Computed values

HSE06 (relaxed in HSE06) predicts that the Cl-for-O substitution in amorphous Ga-Zn oxide with 2 Ga to every 1 Zn (remark: a learned potential made the glass; not checked against measurements) has an intersite standard deviation of the energy change on filling the oxygen vacancy (per ½Cl2 consumed, vacant site charge 0, filled site charge +1, ε_F at the CBM) of 0.39 eV and an intersite standard deviation of the energy change on filling the oxygen vacancy (per ½Cl2 consumed, vacant site charge +2, filled site charge +1, ε_F at the CBM) of 0.20 eV.
DFT-HSE06 gives the N-for-O substitution in amorphous In-Zn oxide with 1 In to every 1 Zn (remark: a learned potential made the glass; not checked against measurements, and a related check on crystals missed; the sites that gave a value needn't be typical) an intersite standard deviation of the energy change on filling the oxygen vacancy (per ½N2 consumed, vacant site charge 0, filled site charge -1, ε_F at the CBM) of 0.36 eV.